formula	symmetry	theory	enthalpy of formation [eV/atom]
GaPt₆Y	P4/mmm, #123	r²SCAN	-0.75
Cu5Au6Zn	Immm	r²SCAN	-0.09
Ba₄O₁₉Re₆	I23, #197	r²SCAN	-2.22
Ag₃Pd₄Te	I4/mmm, #139	r²SCAN	-0.14